DFT results

Rh(111) surface carrying 24.1 adsorbed hydrogen atoms per nm², with no termination before adsorption, reaction 1/2 H2(g) → H(surface), in-plane supercell area: 0.75 nm2 | rev-vdW-DF2//r²SCAN+rVV10 (remark: r2SCAN+rVV10 missed its lab check; a rebuilt layer, which a real surface needn't reach; r2SCAN+rVV10's magnetism here may be an artefact) | mean reaction energy (from zero up to this coverage): -0.25 eV | mean reaction energy (from 16.1 per nm² up to this coverage): 0.19 eV
[WF(OH)<sub>3</sub>(H<sub>2</sub>O)<sub>2</sub>] species in an aqueous medium, distorted octahedral, triplet | ωB97M-V/SMD//B3LYP-D4 with no outer waters | intrinsic atomic orbital charge on W: 1.77 e | intrinsic atomic orbital charge on the F ligand: -0.65 e | mean intrinsic atomic orbital charge per hydroxide ligand: -0.49 e | mean intrinsic atomic orbital charge per water ligand: 0.17 e | intrinsic atomic orbital charge on the most positive H: 0.443 e | spin population on W: 1.85
hydroxylated anatase TiO<sub>2</sub>(001) slab with 4.7 terminally bound OH per nm² of surface, surface O atom (bonded to 2 Ti, and to O of the adsorbate; 2.0 Å below the adsorbate-free surface's top heavy atom) beside adsorbed atomic O, adsorbed at a surface density of 0.78 × 10¹⁴ per cm² | PBEsol ΔSCF on r²SCAN+rVV10 geometries (remark: the real surface's full reconstruction is left out; a bond of the surface opens; less sure, as electrons probably drifted into a level that the hole pulls down) | core-level O 1s binding energy (from the vacuum level of the adsorbate-free surface, calibrated to one measured line): 537.84 eV | core-level O 1s binding-energy shift (relative to the substrate's own line): 2.15 eV
rutile tin dioxide (P4<sub>2</sub>/mnm, No. 136), cadmium dopant on a tin site (Cd<sub>Sn</sub>), spin magnetic moments of 1 and 0 μB in charge states -1 and -2, respectively | HISS + one-dimensional multiphonon theory with HSE06 coupling (remark: the carrier changes its orbital on the way; from an extrapolated curve; other routes probably dominate; depends on where the coupling is taken; such values missed their lab check badly, and real capture can be far faster) | direct multiphonon capture cross-section at 300 K (hole capture at charge -2): 3.3e-19 cm²
the reaction Ir(MeCp)(cod)* → Ir(cyclo[CCH2CH2CHCHCH2CH2CH])(MeCp)* + H* on Ir(111) precovered with 5.6 CO per nm², 1.61 nm² cell, cod: 1,5-cyclooctadiene | optB88-vdW//rev-vdW-DF2 (remark: the same calculation in rev-vdW-DF2 missed its lab check on clean surfaces' barriers) | activation barrier from the adsorbed reactant: 0.76 eV
gas-phase dissociative electron attachment e⁻ + InCl2(iPr-amd) → InCl(iPr-amd) + Cl⁻, iPr-amd: N,N'-diisopropylacetamidinato | ωB97M-V//ωB97X-D3(BJ) (remark: not checked against measurements) | thermochemical threshold energy at 0 K: 0.53 eV
perovskite-phase CaTiO<sub>3</sub> with La occupying 1 of the Ca sites and Sc occupying 1 of the Ti sites in 8 formula units, single quasirandom supercell with P1 symmetry at zero stress | DD-PBE0 on r²SCAN+rVV10 geometries (remark: not checked against measurements) | calculated band gap: 3.9 eV
Sr,Mo-codoped polar orthorhombic HfO<sub>2</sub> (Pca2₁) with 3.12% Sr and 3.12% Mo on the cation sites, stress-free, one Hf<sub>30</sub>SrMoO<sub>64</sub> SQS, monodomain, 1 = long axis, 3 = polarization direction with fluorite as the nonpolar reference | DFT-PBEsol (remark: not checked against measurements) | piezoelectric constant e33: -1.46 C/m² | piezoelectric constant e31: -2.14 C/m² | piezoelectric constant e32: -1.56 C/m² | piezoelectric constant e15: -0.28 C/m² | piezoelectric constant e24: 0.74 C/m²